compound	case	functional	remark	net atomic charge of the reacting O in the TS from Bader analysis [e]	net atomic charge of the reacting Si in the TS from Bader analysis [e]	net atomic charge of the reacting C in the TS from Bader analysis [e]	net atomic charge of the reacting F in the TS from Bader analysis [e]
hydroxylated α-cristobalite SiO2(101) (4.9 OH/nm², single silanols)	etch step (*CH2)(*O)2SiF + CH3F(g) → (*CH2)(*O)SiF2 + *OCH3 (CH3F breaking the Si-O back bond; CH2 in place of one of the site's O neighbours), A_cell = 1.63 nm²	r²SCAN+rVV10	charges from the smooth valence density	-1.50	3.17	-0.02	-0.79